{"formula": "TaMoGaC", "sg": "P-6m2, hexagonal", "xc": "r2SCAN", "interband part of Im ε(ω) at a photon energy of 3 eV": 16, "interband part of Im ε(ω) at a photon energy of 5 eV": 9.2}
{"formula": "Ca2RhAg3", "sg": "R-3m", "xc": "r2SCAN", "interband part of Im ε(ω) at a photon energy of 0.5 eV": 43, "interband part of Im ε(ω) at a photon energy of 0.75 eV": 51, "interband part of Im ε(ω) at a photon energy of 1 eV": 30, "interband part of Im ε(ω) at a photon energy of 1.25 eV": 19, "interband part of Im ε(ω) at a photon energy of 1.5 eV": 25, "interband part of Im ε(ω) at a photon energy of 2 eV": 22}